Calculated properties

Within DFT-PBEsol, the (001) surface of Al₂GaCa in Pnma (16.9 Å film) is found to have an electron work function of 3.84 eV.
Within DFT (LDA), InAlN₂ in P4/mmm is found to have a cell volume per atom of 10.6 Å3/atom.